Crystal, Case, Theory, Result
the second intermediate in the aqueous cleavage of the Si-O bond of Si(OH)3-OAl(OH)2(H2O) (a cluster model of a silicate of Al) by H3PO4, "3 further explicit waters, etchant at 1 mol/L, associative path; at this point: adduct", B3LYP-D4/C-PCM, Si-O distance (bond to the leaving group) 1.837 Å
second transition state in the aqueous cleavage of the Si-O bond of Si(OH)3-OSn(OH)3 (a cluster model of a silicate of Sn) by water (helped by H3PO4), "3 further explicit waters, etchant at 1 mol/L, associative path; at this point: H transfer", B3LYP-D4/C-PCM, Si-O distance (bond to the leaving group) 1.668 Å; magnitude of the imaginary frequency 600 cm-1
fourth transition state in the aqueous cleavage of the Si-O bond of SiF3-OH by OH⁻, "3 further explicit waters, etchant at 1 mol/L, associative path; at this point: Si-O breaks", B3LYP-D4/C-PCM, Si-O distance (bond to the leaving group) 2.475 Å; magnitude of the imaginary frequency 89 cm-1
"first intermediate in the aqueous cleavage of the Si-O bond of SiF-O at a corner of the cage Si4O6, whose other corners bear H (a cluster model of SiO2) by H3PO4", "3 further explicit waters, etchant at 1 mol/L, associative path; at this point: adduct", B3LYP-D4/C-PCM, Si-O distance (bond to the leaving group) 1.810 Å
transition state in the aqueous cleavage of the Si-O bond of Si(CH3)2(OH)-OSi(OH)3 (a cluster model of a low-k organosilicate) by HF with H3O⁺, "3 further explicit waters, etchant at 1 mol/L, its parts already together, direct path with no adduct; at this point: Si-F forms, Si-O breaks and 3 H transfers", B3LYP-D4/C-PCM, Si-O distance (bond to the leaving group) 1.904 Å; magnitude of the imaginary frequency 415 cm-1; Si-F distance (forming bond) 1.862 Å; angle between the forming bond and the bond to the leaving group 172 degrees
the first transition state in the aqueous cleavage of the Si-O bond of Si(OH)2-O in the ring Si(OH)2O(SiH2O) (a cluster model of strained SiO2) by acid hydrolysis with H3O⁺, "3 further explicit waters, etchant at 1 mol/L, associative path; at this point: Si-O forms", B3LYP-D4/C-PCM, Si-O distance (bond to the leaving group) 1.698 Å; magnitude of the imaginary frequency 81 cm-1; Si-O distance (forming bond) 2.707 Å; angle between the forming bond and the bond to the leaving group 83 degrees
first intermediate in the aqueous cleavage of the Si-O bond of SiH2(SiH3)-OH (a cluster model of silicon) by HF, "3 further explicit waters, etchant at 1 mol/L, associative path; at this point: adduct", B3LYP-D4/C-PCM, Si-O distance (bond to the leaving group) 1.889 Å; Si-F distance (new bond) 1.774 Å; angle between the new bond and the bond to the leaving group 176 degrees
first intermediate in the aqueous cleavage of the Si-O bond of SiF3-OGe(OH)3 (a cluster model of SiGe's oxide) by HF, "3 further explicit waters, etchant at 1 mol/L, associative path; at this point: adduct", B3LYP-D4/C-PCM, Si-O distance (bond to the leaving group) 1.652 Å
product complex of the gas-phase reaction Si(CH3)3(OCH3) + Si(OH)2(OSiH3)2 → Si(CH3)3(OSi(OH)(OSiH3)2) + CH3OH, singlet; second reactant: a molecular model of a geminal silanol; surface modeled: silica, ωB97X-D3(BJ), Si-O distance (bond that the reaction breaks) 4.22 Å; Si-O Mayer bond order (bond that the reaction breaks) 0.00; H-O distance (bond that the reaction breaks) 2.05 Å; H-O Mayer bond order (bond that the reaction breaks) 0.03; Si-O distance (bond that the reaction forms) 1.67 Å; Si-O Mayer bond order (bond that the reaction forms) 1.00
first intermediate in the aqueous cleavage of the Si-O bond of Si(NH2)2(OH)-OSiH3 (a cluster model of silicon oxynitride) by water, "3 further explicit waters, in pure water, associative path; at this point: adduct", B3LYP-D4/C-PCM, Si-O distance (bond to the leaving group) 1.735 Å
second intermediate in the aqueous cleavage of the Si-O bond of SiF3-OB(OH)3⁻ (a cluster model of borosilicate glass) by HF with H3O⁺, "3 further explicit waters, etchant at 1 mol/L, its parts already together, associative path; at this point: adduct", B3LYP-D4/C-PCM, Si-O distance (bond to the leaving group) 1.691 Å
first transition state in the aqueous cleavage of the Si-O bond of SiF3-OSi(OH)F2 (a cluster model of SiO2) by acid hydrolysis with H3O⁺, "3 further explicit waters, etchant at 1 mol/L, associative path; at this point: Si-O forms", B3LYP-D4/C-PCM, Si-O distance (bond to the leaving group) 1.605 Å; magnitude of the imaginary frequency 123 cm-1; Si-O distance (forming bond) 2.277 Å; angle between the forming bond and the bond to the leaving group 82 degrees
second transition state in the aqueous cleavage of the Si-O bond of Si(OH)2F-OH by F⁻, "3 further explicit waters, etchant at 1 mol/L, associative path; at this point: Si-O breaks and H transfer", B3LYP-D4/C-PCM, Si-O distance (bond to the leaving group) 2.279 Å; magnitude of the imaginary frequency 130 cm-1
first transition state in the aqueous cleavage of the Si-O bond of Si(OPO(OH)2)(OSiH3)2-OSiH3 (a cluster model of SiO2) by OH⁻, "3 further explicit waters, etchant at 1 mol/L, associative path; at this point: Si-O forms and H transfer", B3LYP-D4/C-PCM, Si-O distance (bond to the leaving group) 1.746 Å; magnitude of the imaginary frequency 718 cm-1; Si-O distance (forming bond) 1.870 Å; angle between the forming bond and the bond to the leaving group 179 degrees
intermediate IM2 in the Si-O bond-breaking reaction of H₂F₃⁻(aq) with the SiO₂ model cluster SiF₃-OSiH₃, "3 further explicit waters, etchant at 1 mol/L, associative path; at this point: adduct", B3LYP-D4/C-PCM, Si-O distance (bond to the leaving group) 1.801 Å
third intermediate in the aqueous cleavage of the Si-O bond of Si(OH)2F-OSi(OH)3 (a cluster model of SiO2) by water, "3 further explicit waters, in pure water, associative path; at this point: adduct", B3LYP-D4/C-PCM, Si-O distance (bond to the leaving group) 1.893 Å
"the fourth transition state in the aqueous cleavage of the Si-O bond of Si-OH at a corner of the cage Si4O6, whose other corners bear H (a cluster model of SiO2) by F⁻", "3 further explicit waters, etchant at 1 mol/L, associative path; at this point: Si-O breaks", B3LYP-D4/C-PCM, Si-O distance (bond to the leaving group) 2.686 Å; magnitude of the imaginary frequency 112 cm-1
first transition state in the aqueous cleavage of the Si-O bond of Si(CH2CH2CF3)(OH)2-OSiH3 (a cluster model of a low-k film or a silane's monolayer) by F⁻, "3 further explicit waters, etchant at 1 mol/L, associative path; at this point: Si-F forms", B3LYP-D4/C-PCM, Si-O distance (bond to the leaving group) 1.706 Å; magnitude of the imaginary frequency 109 cm-1; Si-F distance (forming bond) 2.109 Å; angle between the forming bond and the bond to the leaving group 175 degrees
first transition state in the aqueous cleavage of the Si-O bond of Si(OH)2F-OSi(OH)3 (a cluster model of SiO2) by water (helped by NH4⁺), "3 further explicit waters, etchant at 1 mol/L, associative path; at this point: Si-O forms", B3LYP-D4/C-PCM, Si-O distance (bond to the leaving group) 1.620 Å; magnitude of the imaginary frequency 163 cm-1; Si-O distance (forming bond) 2.271 Å; angle between the forming bond and the bond to the leaving group 83 degrees
the first intermediate in the aqueous cleavage of the Si-O bond of Si(OSiH3)F2-OSiH3 (a cluster model of SiO2) by H3PO4 with H3O⁺, "3 further explicit waters, etchant at 1 mol/L, its parts already together, associative path; at this point: adduct", B3LYP-D4/C-PCM, Si-O distance (bond to the leaving group) 1.667 Å
first transition state in the aqueous cleavage of the Si-O bond of Si(OSi(OH)3)(OH)2-OSi(OH)3 (a cluster model of SiO2) by OH⁻, "3 further explicit waters, etchant at 1 mol/L, associative path; at this point: Si-O forms and H transfer", B3LYP-D4/C-PCM, Si-O distance (bond to the leaving group) 1.662 Å; magnitude of the imaginary frequency 625 cm-1; Si-O distance (forming bond) 1.974 Å; angle between the forming bond and the bond to the leaving group 88 degrees
third intermediate in the aqueous cleavage of the Si-O bond of Si(OSiH3)F2-OSiH3 (a cluster model of SiO2) by water (helped by HF), "3 further explicit waters, etchant at 1 mol/L, associative path; at this point: adduct", B3LYP-D4/C-PCM, Si-O distance (bond to the leaving group) 1.645 Å
"third TS of the aqueous Si(OSiH₃)₂(OH)-OSiH₃ + NH₃ reaction (Si-O bond-breaking pathway, cluster model of SiO₂)", "3 further explicit waters, etchant at 1 mol/L, associative path; at this point: 2 H transfers", B3LYP-D4/C-PCM, Si-O distance (bond to the leaving group) 1.749 Å; magnitude of the imaginary frequency 467 cm-1
first activated complex formed when an aqueous HF₂⁻ ion breaks the silicon–oxygen bond of the SiO₂ model compound Si(OH)F₂-OSiH₃, "3 further explicit waters, etchant at 1 mol/L, associative path; at this point: Si-F forms", B3LYP-D4/C-PCM, Si-O distance (bond to the leaving group) 1.615 Å; magnitude of the imaginary frequency 77 cm-1; Si-F distance (forming bond) 2.393 Å; angle between the forming bond and the bond to the leaving group 79 degrees
third transition state in the aqueous cleavage of the Si-O bond of Si(OSiH3)F2-OSiH3 (a cluster model of SiO2) by HF with H3PO4, "3 further explicit waters, etchant at 1 mol/L, its parts already together, associative path; at this point: Si-O breaks", B3LYP-D4/C-PCM, Si-O distance (bond to the leaving group) 2.198 Å; magnitude of the imaginary frequency 180 cm-1
intermediate (INT) along the aqueous-phase pathway for Si–O bond breaking by the OH⁻ anion in the Si(OH)₃-OSi(OH)₃ cluster model of SiO₂, "no further explicit waters, etchant at 1 mol/L, associative path; at this point: adduct", B3LYP-D4/C-PCM, Si-O distance (bond to the leaving group) 1.780 Å
Si(OH)₃-OB(OH)₂(aq), "initial state, bond at the dash not yet attacked", B3LYP-D4/C-PCM, Si-O distance (bond to the leaving group) 1.634 Å
third transition state in the aqueous cleavage of the Si-O bond of SiF3-OSiH3 (a cluster model of SiO2) by acid hydrolysis with H3O⁺, "3 further explicit waters, etchant at 1 mol/L, associative path; at this point: H transfer", B3LYP-D4/C-PCM, Si-O distance (bond to the leaving group) 1.817 Å; magnitude of the imaginary frequency 212 cm-1
"TS2 (aqueous Si–O cleavage by OH⁻, Si(OSiH₃)(OH)₂-OSiH₃ cluster model of SiO₂)", "3 further explicit waters, etchant at 1 mol/L, associative path; at this point: Si-O breaks", B3LYP-D4/C-PCM, Si-O distance (bond to the leaving group) 2.317 Å; magnitude of the imaginary frequency 177 cm-1
second intermediate in the aqueous cleavage of the Si-O bond of Si(OH)3-OSiH3 (a cluster model of SiO2) by water, "3 further explicit waters, in pure water, associative path; at this point: adduct", B3LYP-D4/C-PCM, Si-O distance (bond to the leaving group) 1.758 Å
the first transition state in the aqueous cleavage of the Si-O bond of Si(OH)3-OGa(OH)2(H2O) (a cluster model of a silicate of Ga) by HF, "3 further explicit waters, etchant at 1 mol/L, associative path; at this point: Si-F forms", B3LYP-D4/C-PCM, Si-O distance (bond to the leaving group) 1.618 Å; magnitude of the imaginary frequency 155 cm-1; Si-F distance (forming bond) 2.097 Å; angle between the forming bond and the bond to the leaving group 88 degrees
second intermediate in the aqueous cleavage of the Si-O bond of Si(OH)3-OPO(OH)2 (a cluster model of phosphosilicate glass) by water, "3 further explicit waters, in pure water, associative path; at this point: adduct", B3LYP-D4/C-PCM, Si-O distance (bond to the leaving group) 1.919 Å